* EuCrO₃ (space group Pnma, orthorhombic): DFT (r2SCAN) (remark: not the ground state) average volume per atom 11.2 Å3/atom
* Sc₃NiGa₃Ge₂ (101̄0) surface (space group P6̄2m, hexagonal), 17.2-Å-thick slab: DFT (r2SCAN) density of states within about 0.2 eV of the Fermi energy 0.411 states/eV per atom
* La₅As₄Bi (space group I4/mmm, tetragonal): DFT-PBEsol C33 161.2 GPa, C44 24.91 GPa, VRH Poisson's ratio 0.257, longitudinal wave velocity of the polycrystalline aggregate 4.186 km/s, transverse elastic wave velocity in the polycrystal 2.394 km/s, Debye temperature from elastic constants 255.2 K
* Mg7In2 (space group P-31m): OFR2 (remark: doubtful) density of states within about 0.2 eV of the Fermi energy 0.335 states/eV per atom
* Hf5N2 (space group P-1), Bi substituting for Hf (site 3 of 3), 1 in 20: MS-PBEl density of states within about 0.4 eV of the Fermi energy 0.557 states/eV per atom
* chalcopyrite silver aluminum disulfide, substitutional vanadium impurity at the aluminum site, 1 out of 8: DFT (LDA) total spin moment ms of the cell 2 μ_B, maximum atom-resolved spin moment 1.903 μ_B
* LiScPb₂O₆ (space group R3, rhombohedral), neutral lithium-site vacancy (V_Li), relative to the pure elements, supercell of 40 atoms: optB88-vdW (remark: doubtful: it includes the strain energy of another functional's geometry) formation enthalpy 6.12 eV
* huntite-type NdAl₃B₄O₁₂, neutral aluminum-site vacancy (V_Al), relative to the pure elements, supercell of 40 atoms: SevenNet-l3i5+D3(BJ) (machine-learned potential) formation enthalpy 12.88 eV
* LuLi₅ (space group C2/m, monoclinic): DFT (r2SCAN) formation energy 0.11 eV atom⁻¹
* NiCo2Ge2 (space group Pmma), Au substituting for Co (10-fold site), 1 in 12: DFT-PBEsol cell length a 4.949 Å, unit-cell edge length b 3.791 Å, c-axis length 6.665 Å, ⟨dNN⟩ (dopant site, 10-fold coordination) 2.568 Å, relative change in mean atomic volume 3.014 %
* Ag₂AuNTe₄ (space group P4̄2₁m, tetragonal): DFT (r2SCAN) average volume per atom 26.9 Å3/atom
* CsAlSe₂ (110) surface (space group Ama2, orthorhombic), 13.8-Å-thick slab: DFT-PBEsol computed lowest direct bandgap 2.372 eV
* CoRhAs2 (space group Pmn21): PBEsol+DMFT computed energy gap 0.00 eV
* YZrGe, (100)-oriented film, ~8 Å thick, indexed on the ordered crystal's axes: hybrid DFT (HSE06) computed energy gap 0.00 eV
* LaRh₂Si₂N (100) surface (space group I4/mmm, tetragonal), 4.0-Å-thick slab: WC (remark: doubtful: it includes the strain energy of another functional's geometry) surface energy σ 1.84 J m⁻²
* AlSiCN (112̄0) surface (space group P3m1, trigonal), 7.7-Å-thick slab: DFT-PBEsol EA 3.34 eV